Computed values

CaEu4O5 in I4/m, #87 | DFT (r2SCAN) | largest atomic moment: 6.64 μB | magnetisation: 2.08 T | size of the spin polarisation at Fermi level: 88 % | lead of parallel spins over the best other order: 34 meV per magnetic atom
Cu3Pt2Y in Imm2, #44 | DFT (r2SCAN) | net moment: 0.00 μB/atom
CuNbS3 in Pnma, #62 | DFT (r2SCAN) | volume: 21.3 Å³/atom
S2Te3Zr3 in R-3m, #166 | DFT (r2SCAN) | calculated band gap: 0.00 eV